Computed values

Compound & Method & Remark & log10 k$_{fwd}$ (s⁻¹ per site, unit coverages) at 200 °C & log10 k$_{fwd}$ (s⁻¹ per site, unit coverages) at 300 °C & log10 k$_{fwd}$ (s⁻¹ per site, unit coverages) at 400 °C & Base-10 logarithm of the per-site reverse rate constant in s⁻¹ at 300 °C and unit coverages \\
\hline
surface step MoF$_{2}$* + H* → MoF* + HF* on the (321) face of molybdenum & harmonic transition-state theory on rev-vdW-DF2 & this method missed its lab check on barriers; the path may rise further; only an estimate, as no saddle converged & -9.7 & -5.9 & -3.2 & 6.0 \\